Simulation summary

formula	symmetry	system	method	remark	result
Zn2PI	I-42d	-	r²SCAN	-	magnetic moment 0.00 μB per atom
Mn2FeSn3	Cmmm	-	r²SCAN	-	ΔH_f -0.02 eV per atom
ScTiNiSi2	Pmmn	-	r²SCAN	-	magnetic moment 0.00 μB per atom
BeSiP2	I-42d	interstitial H	r2SCAN+rVV10	may include the filling of a band	E_b of one added H atom -1.87 eV